DFT results

compound, symmetry, method, remark, magnetic moment per atom [μ_B/atom]
AlGeO3, No. 162, r2SCAN, -, 0.00
ordered Hf0.5Zr0.5O2, No. 119, r2SCAN, -, 0.00
Bi3Na4, No. 71, vdW-DF3-opt2, -, 0.00
AlC2P, No. 115, r2SCAN, -, 0.00
BeAlSiO3N, Pm, r2SCAN, -, 0.00
GeRh, No. 62, r2SCAN, -, 0.00
Al4Fe3Si, No. 123, r2SCAN, -, 0.00
I6Te2Zr3, No. 164, r²SCAN+rVV10, the magnetic order is undecided, 0.00